First-principles data

When the reaction O2* → 2 O* on Ru(0001) precovered with 1.3 chd per nm² (1.59 nm² cell, chd: 1,3-cyclohexadiene) is calculated with harmonic transition-state theory on optB88-vdW//rev-vdW-DF2 (remark: the same calculation in rev-vdW-DF2 missed its lab check on clean surfaces' barriers; the search may have missed a lower arrangement of the layer; the saddle is mainly another motion than the bond's breaking), the log10 of the backward rate constant in s⁻¹ (300 °C, per site at unit coverages) is -19.1.
When dissociation of adsorbed cyclo[CH(CH₃)CH₂CH₂CH₂CH₂CH₂] into cyclo[C(CH₃)CH₂CH₂CH₂CH₂CH₂]* and H* on Mo(110) is calculated with harmonic transition-state theory on RPBE//rev-vdW-DF2, the log10 of the backward rate constant in s⁻¹ (300 °C, per site at unit coverages) is 4.9 and the log10 of the reaction probability per collision from the gas (300 °C) is -17.4.